| Formula | Symmetry | System | Method | Cell volume per atom [A^3/atom] |
|---|---|---|---|---|
| Ga3 P2 Sb1 | Cm | - | HSE12 | 22.9 |
| As2 In4 P1 Sb1 | I-42m | - | GFN1-xTB (tight binding) | 29.1 |
| Li1 Lu1 Te2 | P-3m1 | - | DFT-r2SCAN | 27.7 |
| Hf1 Ir2 Sc3 | Fmm2 | - | HSEsol | 19.7 |
| SrPtCuZn | R3m | +2.4% uniaxial strain along [1-100] | DFT-HSE06 | 22.1 |
| Zn2HgSe2Te | Cm | - | Stillinger-Weber (force field) | 26.0 |
| Mg6 O8 Ti1 | Fm-3m | uniaxial [001] strain of -0.75% | DFT-PBEsol | 9.9 |
| Pt3Cu | P63/mmc | - | PET-MAD-S 1.6 (machine-learned potential) | 14.5 |